First-principles data

1. gaseous OMCTS, name: octamethylcyclotetrasiloxane: binary-encounter-Bethe (BEB) theory on G0W0 levels//ωB97X-D3(BJ) (remark: not checked against measurements) peak position of the electron-impact ionization cross section 74 eV
2. the reaction ZrCpCl3(g) + 7/6 Si3H8(g) → ZrSi2(s) + CpH(g) + 3/2 SiCl2(g) + 25/6 H2(g): rev-vdW-DF2 (remark: this method missed its lab check, putting depositions too far uphill) reaction energy (electronic) 2.68 eV, free energy change of the reaction at 200 °C, 1 bar of each gas 0.07 eV, free energy change of the reaction at 300 °C, 1 bar of each gas -0.43 eV, free energy change of the reaction at 400 °C, 1 bar of each gas -0.92 eV
3. amorphous In-Ga-Zn oxide (In:Ga:Zn = 1:3:6), Zn atom (bonded to 4 O; 3.92 Å from the defect) at an O vacancy with one H 2.5 Å away (charge -1; as H on metal; the missing O was bonded to 1 Ga and 2 Zn; the metals nearest to the vacant site are Zn at 1.3 Å, Ga at 1.7 Å, Ga at 2.8 Å, Zn at 2.9 Å and Zn at 3.4 Å): LAK on r²SCAN geometries (remark: such values missed their lab check; a learned potential made the glass; metals trap two of the electrons, and in HSE06 such forms are almost never as stable as charge +1) ⁶⁷Zn C_Q -18.6 MHz
4. precursor complex in the gas-phase ligand metathesis of WHCl₄ with AlH₃ giving WH₂Cl₃ and AlH₂Cl, doublet: r²SCAN-D4//ωB97X-D3(BJ) (remark: not checked against measurements; strong spin-orbit coupling is left out) H − H(separated reactants) at 298 K -124.3 kJ mol⁻¹
5. hydroxylated monoclinic HfO2(-111), with 2.3 terminal OH, 2.3 bridging OH and 2.3 H2O per nm², C atom (in C4F5; bonded to C and F, and to O of the surface) of reacted hexafluorobutadiene (split into F (on Hf) and C4F5 (on O)), coverage 0.76 per nm²: HSE06 ΔSCF on r²SCAN+rVV10 geometries (remark: its lab check passed, but had no case like this; other products may be lower) C 1s BE (vs. E_vac of the adsorbate-free surface, one-point calibration to experiment) 293.42 eV
6. H₃PO₄-assisted hydrolysis of the Si-H bond in SiH₂(GeH₃)-H, a SiGe cluster model, in water, 3 further explicit waters, etchant at 1 mol/L, direct path with no adduct: PBE0-D3(BJ)/SMD//B3LYP-D4 (remark: this method missed its lab check) ΔG‡ at 25 °C (maximum rise in G from the reactants or any prior minimum) 126.6 kJ mol⁻¹, log10 of the Eyring rate constant per bond (s⁻¹) at 25 °C and 1 M etchant -9.4
7. non-crystalline In–Ga–Zn oxide with [In]:[Ga]:[Zn] = 1:4:1, H on metal at an O vacancy holding one H (charge +1): LAK on r²SCAN geometries (remark: such values missed their lab check, which had only other elements; a learned potential made the glass; some sites include a lasting rearrangement of the glass) mean magnitude of the ²H quadrupolar coupling constant C_Q over 24 sites 0.075 MHz, min. absolute ²H QCC (C_Q, 24 sites) 0.039 MHz, ²H quadrupole coupling e²qQ/h (C_Q), largest magnitude among 24 sites 0.114 MHz, 1σ spread in the magnitude of C_Q(²H) across 24 sites 0.014 MHz, average absolute quadrupolar coupling constant C_Q of H-2, 6 sites bonded to 1 Ga 0.076 MHz, average absolute quadrupolar coupling constant C_Q of H-2, 10 sites bonded to 2 Ga 0.079 MHz
8. planar-constrained hexagonal h-AlN with 4.17% of the cations replaced by Nd, stress-free, one quasi-random Al46Nd2N48 cell: r²SCAN+rVV10 (remark: not checked against measurements) lattice parameter a 3.323 angstrom, lattice constant c 4.228 angstrom